First-principles data

compound  space group  system  theory  remark  result
Zr6CoIn2  P-62m  hafnium dopant on a zirconium site (13-fold site), 1 in 18  r2SCAN+SOC  -  electronic DOS in a window of about ±0.4 eV centered on the Fermi energy 1.060 states/eV per atom
Sb2S2Se  R3m  As substituting for Se, 1 in 7  rev-vdW-DF2  -  ΔE_sub 0.99 eV
Zn4Al  -  (10-11)-cut slab, about 10 Å thick ({733} on the underlying cubic axes)  BEEF-vdW  doubtful  electronic DOS in a window of about ±0.2 eV centered on the Fermi energy 0.303 states/eV per atom
PbCdSTe  R3m  -  AM05  doubtful: the gap is so narrow that the bands may be inverted  electron effective mass 0.18 mₑ
Mo2Si5C7  R3m  -  r²SCAN  -  electronic DOS in a window of about ±0.4 eV centered on the Fermi energy 0.254 states/eV per atom
Ag2SnTiS4  Pmn21  -  HSE06  -  computed smallest valence-to-conduction band gap at the same k-point 1.861 eV
TaCo4Al5  P4/mmm  (101) surface, 8.3 Å film  r²SCAN  -  E_surf 2.97 J/m²
stannite Cu2HgGeTe4  I-42m  -  HSE12  -  computed electronic band gap 0.59 eV
Ba6PtS5  C2/m  -  SCAN+rVV10  doubtful: it includes the strain energy of another functional's geometry  formation energy from the elements -2.19 eV/atom
Y7LuC3N  R3m  -  HSE06  -  formation energy from the elements -0.63 eV/atom
Mo2SSe3  Pmc21  atomically thin sheet, 2 layers  HSE06+D3  doubtful  VBM depth below vacuum 5.97 eV
HfTiNi2Ge4  P4mm  neutral titanium self-interstitial, 32-atom cell, from the pure elements  PBEsol  -  formation energy E_f 1.42 eV
Ta2S3  P21/m  -  r²SCAN  -  cell parameter a 6.218 Å; lattice parameter b 3.315 Å; unit-cell parameter c 8.866 Å; crystallographic density Dx 8.539 g/cc; average nearest-neighbor distance ⟨dNN⟩ 2.450 Å; β (conventional cell) 102.9 degrees
Co5Pt2Pd  R3m  nickel dopant on a platinum site (site 1 of 2), 12.5% Ni  r²SCAN  -  cell parameter a 2.626 Å; unit-cell parameter c 50.36 Å; average distance from the impurity site to the 12 nearest atoms 2.609 Å; per-atom volume change ΔV/V0 -1.467 %
Sn2Si6C2Ge5P  P1  close pair  PET-OMat-S (machine-learned potential)  -  pair binding energy (negative = bound) 0.151 eV
MoTiTe4  P-6m2  neutral molybdenum vacancy, 24-atom cell  LDA  -  electronic DOS in a window of about ±0.4 eV centered on the Fermi energy 0.736 states/eV per atom
BaPt2Zn2  I4/mmm  (100) surface, 6.5 Å film  PBEsol  doubtful  electronic DOS in a window of about ±0.2 eV centered on the Fermi energy 0.318 states/eV per atom
In2Ga3P5(100) surface  I-4m2  5.9 Å film  optB88-vdW  -  VBM depth below vacuum 5.43 eV
Sb4SeTe5  R3m  sulfur dopant on a selenium site, 1 in 4  r2SCAN+D3(BJ)  -  cell parameter a 4.231 Å; unit-cell parameter c 61.02 Å; average distance from the impurity site to the 3 nearest atoms 2.705 Å; per-atom volume change ΔV/V0 -0.400 %
ZrTi2Fe2Cu  I4mm  -  PET-OMat-S (machine-learned potential)  -  atomic volume 14.5 Å³ per atom
K2NiF4-type Ca2SiO4  I4/mmm  (100) surface, 3.6 Å film  PET-OMat-S (machine-learned potential)  -  E_surf 0.87 J/m²
Sr3Ga2P4  C2/c  -  HSE06  -  computed maximum gap around the Fermi energy 1.773 eV; computed HOMO-LUMO energy gap ΔEHL 1.773 eV
Rh2Ni(10-10) surface  P-3m1  9.1 Å film  HSE06  -  computed electronic band gap 0.00 eV
YPd7Si2  I4/mmm  (100) surface, 6.0 Å film  r²SCAN  -  electronic DOS in a window of about ±0.2 eV centered on the Fermi energy 0.370 states/eV per atom